According to HSE, Pdᵢ in monoclinic Al₇InN₈ (space group Cm, No. 8) (ordered alloy) has a nearest-neighbour Pd–N distance, charge state +3 of 2.06 angstrom, a nearest-neighbour Pd–N distance, charge state +2 of 2.11 angstrom, a nearest-neighbour Pd–N distance, charge state +1 of 2.00 angstrom and a nearest-neighbour Pd–N distance, charge state 0 of 2.00 angstrom.